## MgIr4 [I4/m], (110) surface, 4.3 Å film
OFR2 results
density of states within about 0.2 eV of the Fermi level: 1.040 states/eV per atom

## ScGeSe₃ [Cmc2₁, No. 36], 2D form, thickness 1 layer
vdW-DF-C09 results
density of states within about 0.2 eV of the Fermi level: 0.288 states/eV per atom

## Hf2NiCu3Al2 [P3m1], (11-20) surface, 6.2 Å film
DFT-PBEsol results
density of states within about 0.2 eV of the Fermi level: 0.695 states/eV per atom

## Ca₂Pd₂Cu [Fdd2, No. 43], (100) face, t_film = 7.2 Å
DFT-HSE06 results
density of states within about 0.2 eV of the Fermi level: 0.327 states/eV per atom

## Rh₃Pt₇, (100)-oriented film, ~14 Å thick ({110} of the parent cubic lattice), outermost Pt replaced by Au
DFT-r2SCAN results
density of states within about 0.2 eV of the Fermi level: 1.643 states/eV per atom

## Y₅SiSe₅ [C2/m, No. 12], (100) face, t_film = 18.2 Å
DFT-r2SCAN results
density of states within about 0.2 eV of the Fermi level: 0.299 states/eV per atom

## Au₂Al [Pnma, No. 62], (001) face, t_film = 4.4 Å
r2SCAN+SOC results
remark: doubtful
density of states within about 0.2 eV of the Fermi level: 0.488 states/eV per atom

## NbNi₄Al₅ [P4/mmm, No. 123]
r2SCAN+rVV10 results
density of states within about 0.2 eV of the Fermi level: 0.377 states/eV per atom

## MgZrNi₂, (010)-oriented film, around 10 Å in thickness, indices relative to the ordered structure's axes
DFT-HSE06 results
density of states within about 0.2 eV of the Fermi level: 0.524 states/eV per atom

## Ti₃MoC₃N [R3m, No. 160], (11-20) face, t_film = 4.5 Å
DFT-PBEsol results
density of states within about 0.2 eV of the Fermi level: 0.463 states/eV per atom

## Ta₈Co [I4/mmm, No. 139]
DFT-r2SCAN results
density of states within about 0.2 eV of the Fermi level: 0.927 states/eV per atom

## V3Co7 [C2/m], (100) surface, 6.2 Å film
PBEsol+SOC results
remark: doubtful
density of states within about 0.2 eV of the Fermi level: 0.798 states/eV per atom
largest spin moment on one atom: 1.177 μB
largest orbital moment on one atom, in size: 0.085 μB